DFT results

K2NiF4-type ZrBa2O4, at p = 9 GPa; SOGGA; static dielectric constant ε_0: 33
NbRb3SeTe3 (space group No. 160), biaxially strained by +2.4% in the (0001) plane; DFT (r2SCAN); frequency of the lowest Γ-point optical mode (negative values denote imaginary frequencies): 31.04 1/cm; ε_∞ (isotropic average): 4.307; zero-frequency electronic refractive index (directional average): 2.075
ordered In0.25Al0.75P0.5As0.5 (space group No. 25); DFT (r2SCAN) (remark: without LO-TO splitting); maximum zone-center phonon frequency (no LO-TO splitting): 433 1/cm
InCsTe2 (space group No. 119); WC; theoretical bandgap: 0.5 eV; vs experiment: InCsTe2 (I4/mcm): band gap = 2.16 eV